Calculated properties

Formula  Space group  Case  Functional  Remark  Result
hafnium zirconate  Pc  V_{O}–Ga_{Hf} complex, polar o-phase, (001) planes stacked Hf/Zr/Hf/Zr, q = -2, spin state S = 1/2, O site with a first shell of 2 Hf + 1 Zr at d_avg = 2.11 Å, local symmetry ~C1  DD-PBE0 on HSE06 geometries  -  total gallium spin population 0.23 electrons; total hafnium spin population 0.13 electrons; total oxygen spin population 0.31 electrons; total zirconium spin population 0.32 electrons
InGaZnO4  P2/m  W on Ga's site, Ga and Zn ordered in rows, charge +2, spin 1/2, about Cs symmetry  PBEsol on HSE06 geometries  sensitive to the k-mesh  total gallium spin population 0.05 electrons; total indium spin population 0.03 electrons; total oxygen spin population 0.34 electrons; total tungsten spin population 0.55 electrons; total zinc spin population 0.02 electrons
beta-gallium sesquioxide  C2/m  K_{Ga}, spin-2 defect with charge +2, at the gallium site surrounded by 4 oxygen atoms at an average of 1.84 Å, symmetry close to C1  DD-PBE0 on HSE06 geometries  a lower, rearranged state exists; the ground state is unsure  total gallium spin population -0.08 electrons; total potassium spin population 0.08 electrons; total oxygen spin population 4.00 electrons
elemental silicon  -  Mn_{i}–Ga_{Si} complex, 0 charge state, spin-2, near-Cs symmetry  PBEsol on HSE06 geometries  -  total gallium spin population 0.08 electrons; total manganese spin population 3.17 electrons; total silicon spin population 0.75 electrons